With DFT (r2SCAN), we obtain for vanadium(II) oxide in No. 194 a largest local moment of 1.97 μB, a saturation magnetic polarisation Js of 0.00 T and an E(lowest non-FM order) − E(FM) of -500 meV per magnetic atom. Calculations on La2Mn2O5N in No. 5 with DFT (r2SCAN) yield a largest local moment of 2.79 μB, a saturation magnetic polarisation Js of 0.00 T, a Fermi-level spin polarization magnitude of 0.0 % and an E(lowest non-FM order) − E(FM) of -46 meV per magnetic atom. With DFT (r2SCAN), we obtain for Mn4CoNiPt2 in No. 123 a largest local moment of 3.82 μB, a saturation magnetic polarisation Js of 2.01 T, a Fermi-level spin polarization magnitude of 68 % and an E(lowest non-FM order) − E(FM) of 44 meV per magnetic atom. With DFT (r2SCAN), we obtain for NiMn(PO4)2 in No. 12 a largest local moment of 2.52 μB.